Simulation summary

DFT (r2SCAN) run on barium titanate (space group P21/m) finished: maximum phonon frequency = 866 cm⁻¹, frequency of the uppermost LO branch as q → 0 = 866 cm⁻¹, mean phonon frequency = 333 cm⁻¹, ΘD from the first moment of the phonon DOS = 640 K, width of the largest phonon bandgap = 40 cm⁻¹, zero-point vibrational energy (ZPVE) = 62.0 meV per atom
r²SCAN+U+rVV10 run on CdI2-type TiCl2 (space group P-3m1) finished: maximum phonon frequency = 331 cm⁻¹, frequency of the uppermost LO branch as q → 0 = 331 cm⁻¹, mean phonon frequency = 192 cm⁻¹, ΘD from the first moment of the phonon DOS = 368 K, width of the largest phonon bandgap = 20 cm⁻¹, zero-point vibrational energy (ZPVE) = 35.7 meV per atom
DFT (r2SCAN) run on monazite neodymium phosphate finished: maximum phonon frequency = 1175 cm⁻¹, frequency of the uppermost LO branch as q → 0 = 1175 cm⁻¹, mean phonon frequency = 469 cm⁻¹, ΘD from the first moment of the phonon DOS = 900 K, width of the largest phonon bandgap = 302 cm⁻¹, zero-point vibrational energy (ZPVE) = 87.3 meV per atom
r²SCAN+U run on Mg2SnVO6 (space group P1) finished: maximum phonon frequency = 783 cm⁻¹, frequency of the uppermost LO branch as q → 0 = 783 cm⁻¹, mean phonon frequency = 390 cm⁻¹, ΘD from the first moment of the phonon DOS = 749 K, width of the largest phonon bandgap = 54 cm⁻¹, zero-point vibrational energy (ZPVE) = 72.6 meV per atom
DFT (r2SCAN) run on half-Heusler HoNiBi (remark: may be too low, without LO-TO splitting) finished: maximum phonon frequency = 181 cm⁻¹
DFT (r2SCAN) run on magnesium scandium sulfide thiospinel finished: maximum phonon frequency = 415 cm⁻¹, frequency of the uppermost LO branch as q → 0 = 415 cm⁻¹, mean phonon frequency = 232 cm⁻¹, ΘD from the first moment of the phonon DOS = 446 K, width of the largest phonon bandgap = 11 cm⁻¹, zero-point vibrational energy (ZPVE) = 43.2 meV per atom
DFT (r2SCAN) run on La2EuS4 (space group I-42d) finished: maximum phonon frequency = 285 cm⁻¹, mean phonon frequency = 165 cm⁻¹, ΘD from the first moment of the phonon DOS = 316 K, width of the largest phonon bandgap = 24 cm⁻¹, zero-point vibrational energy (ZPVE) = 30.6 meV per atom, mass-specific isochoric heat capacity at 298 K = 0.294 J g⁻¹ K⁻¹
DFT (r2SCAN) run on vanadium dioxyfluoride (space group Cc) finished: maximum phonon frequency = 1068 cm⁻¹, frequency of the uppermost LO branch as q → 0 = 1049 cm⁻¹, mean phonon frequency = 394 cm⁻¹, ΘD from the first moment of the phonon DOS = 755 K, width of the largest phonon bandgap = 31 cm⁻¹, zero-point vibrational energy (ZPVE) = 73.2 meV per atom
DFT (r2SCAN) run on Sc3S (space group Cmcm) finished: maximum phonon frequency = 306 cm⁻¹, mean phonon frequency = 200 cm⁻¹, ΘD from the first moment of the phonon DOS = 383 K, width of the largest phonon bandgap = 6 cm⁻¹, zero-point vibrational energy (ZPVE) = 37.1 meV per atom, mass-specific isochoric heat capacity at 298 K = 0.551 J g⁻¹ K⁻¹
DFT (r2SCAN) run on ε-dititanium nitride finished: maximum phonon frequency = 642 cm⁻¹, mean phonon frequency = 360 cm⁻¹, ΘD from the first moment of the phonon DOS = 691 K, width of the largest phonon bandgap = 99 cm⁻¹, zero-point vibrational energy (ZPVE) = 67.0 meV per atom, mass-specific isochoric heat capacity at 298 K = 0.524 J g⁻¹ K⁻¹
r²SCAN+U run on AlCrMoO6 (space group P42nm) finished: maximum phonon frequency = 843 cm⁻¹, mean phonon frequency = 430 cm⁻¹, ΘD from the first moment of the phonon DOS = 825 K, width of the largest phonon bandgap = 17 cm⁻¹, zero-point vibrational energy (ZPVE) = 80.0 meV per atom, mass-specific isochoric heat capacity at 298 K = 0.579 J g⁻¹ K⁻¹
DFT (r2SCAN) run on ZnNiCr4Se8 (space group F-43m) (remark: has imaginary modes; may be too low, without LO-TO splitting) finished: maximum phonon frequency = 295 cm⁻¹